First-principles data

crystal	system	method	remark	energy of mixing from SiSSe and SnSSe as such sheets [meV/atom]
Sn3SiS4Se4	isolated sheet	PET-MAD-S 1.6+D3(BJ) (machine-learned potential)	doubtful: the cell and its end members may not have kept one structure	34.58